Calculated properties

Compound & Space group & Method & Field gradient Vzz (Ag) [×10²¹ V/m²] & Field gradient's asymmetry (Ag) & Field gradient Vzz (Sr) [×10²¹ V/m²] & Field gradient's asymmetry (Sr) & Quadrupole coupling size (Sr) [MHz] & Highest NQR line (Sr) [MHz] \\
\hline
orthorhombic ScAgSrTe$_2$Se & #63 & r2SCAN+rVV10 & 0.024 & 0.77 & -0.67 & 0.95 & 4.96 & 0.762 \\